1. B-tantalum pentoxide (C2/c): optB86b-vdW theoretical bandgap 3.18 eV [expt.: Ta2O5 (phase not stated): band gap = 4.0 eV (approximate)]
2. CaRu2S5O (Cm), uniaxially strained by -1% along [100]: CHGNet 0.3.0 (machine-learned potential) V/N 17.0 Å³ per atom
3. Sn3Si2GeN8 (Cm), at 5 GPa: DFT-PBEsol V/N 10.8 Å³ per atom
4. AuVS2 (R-3m), at 15 GPa: WC DOS within ~0.2 eV of E_F 0.391 states/eV per atom, Fermi velocity averaged over the Fermi surface 3.996 10⁵ m/s